Simulation summary

1. Si(001)-(2×1):H surface, apart from the reacting sites, reaction Cl* + H* → HCl(g) (recombinative desorption) at neighbouring atoms of two dimers in one row (Si-Cl and C-H), surface cell area 2.36 nm²: r2SCAN+rVV10 (remark: other bonds change too; the saddle may be that of another motion; the surface rearranged as it relaxed) zero-point correction to the activation barrier -0.15 eV